Q: What does LAK on r²SCAN geometries give for a Ga atom (bonded to 5 O; 3.01 Å from the defect) at interstitial H (charge -1; as a hydroxyl; nearest metals In at 2.6 Å, Zn at 2.6 Å, Ga at 3.0 Å, Ga at 3.0 Å and Ga at 3.1 Å) in low-density a-InGaZnO$_4$ model with ρ = 5.24 g·cm⁻³ (remark: such values missed their lab check; a learned potential made the glass; metals trap two of the electrons, and in HSE06 such forms are almost never as stable as charge +1)?
A: The quadrupole coupling C_Q of ⁷¹Ga is 14.7 MHz.